DFT results

According to r2SCAN+U fit to orders, cubic CsFeO2 (transition: Néel) has a T_N^MF (total-energy mapping) of 1533 K, a Weiss temperature θ from a fit to spin-configuration energies of -1680 K, a magnon bandwidth from energy mapping of 156 meV and a spin-wave velocity vsw from exchange constants fitted to different magnetic orders of 50.6 km s⁻¹.
According to r2SCAN fit to orders, mean field, Fe2O(PO4) (I41md) (transition: Néel) has a T_N^MF (total-energy mapping) of 970 K.
According to r2SCAN+U fit to orders, mean field, SrCrF4 (P4/mmm) (transition: Néel) has a T_N^MF (total-energy mapping) of 109 K.
According to r2SCAN+U+rVV10 fit to orders, mean field, VF4 (P21/c) has a T_N^MF (total-energy mapping) of 24 K.
At the r2SCAN+U fit to orders, mean field level, RbKFe2F6 (I422) (transition: Néel) shows a T_N^MF (total-energy mapping) of 131 K.
At the r2SCAN+U fit to orders level, Sr2MnAlO5 (Ima2) (transition: Néel) shows a T_N^MF (total-energy mapping) of 93 K, a Weiss temperature θ from a fit to spin-configuration energies of -93 K, a magnon bandwidth from energy mapping of 12 meV and a spin-wave velocity vsw from exchange constants fitted to different magnetic orders of 5.1 km s⁻¹.
According to r2SCAN+U fit to orders, mean field, K3Mn2F7 (I4/mmm) (transition: Néel) has a T_N^MF (total-energy mapping) of 106 K.
At the r2SCAN+U fit to orders level, RbNiO2 (Pna21) (transition: Néel) shows a T_N^MF (total-energy mapping) of 998 K, a Weiss temperature θ from a fit to spin-configuration energies of -1038 K, a magnon bandwidth from energy mapping of 175 meV and a spin-wave velocity vsw from exchange constants fitted to different magnetic orders of 53.5 km s⁻¹.